According to PBEsol, Sn3Zr3N8 (Imm2) has a V/N of 13.4 A^3/atom.
At the HSE06+D3(BJ)-ATM level, HfTi3O8 (C2/m) (uniaxial [001] strain of +0.8%) shows a theoretical direct gap Eg,dir of 3.456 eV.